Calculated properties

crystal  symmetry  system  method  frequency below which heat is carried in 100 nm grains (50%) [cm-1]  frequency below which heat is carried in 100 nm grains (90%) [cm-1]
Cd4BeSe5  I-4  absolute temperature 300 K  r2SCAN+rVV10  32  89